DFT results

formula; symmetry; case; theory; (2+/3+) defect level above the top of the valence band [eV]; (2+/3+) defect level below the bottom of the conduction band [eV]; (+/2+) defect level above the top of the valence band [eV]; (+/2+) defect level below the bottom of the conduction band [eV]; (-/+) defect level above the top of the valence band [eV]; (-/+) defect level below the bottom of the conduction band [eV]
monoclinic HfO2; P21/c; Sn on Hf's site next to interstitial Cu; HSE06; 0.61; 5.07; 2.42; 3.27; 4.13; 1.56